{"compound": "Mo native oxide, modeled as a-MoO₃ with 4.1 OH/nm²", "system": "reaction MoCl5 → MoCl4* + Cl* at a full inhibitor layer of butylphosphonic acid (bound by BuPO3H2 + OH* → PC4H10O3* + H2O; 3.4 per nm²), supercell area 1.46 nm², p_gas = 10 Pa", "method": "transition-state theory on r²SCAN+rVV10", "remark": "not checked against measurements; a lower path may exist; a structure isn't fully relaxed; from a constrained structure, not a true saddle; may be too low, as electrons probably enter the slab's coarsely sampled conduction band; one patch of a glass that a learned potential made; with estimated vibrations", "log10 of the surface reaction rate constant relative to the adsorbed state, k in s⁻¹, T = 400 °C": 6.5}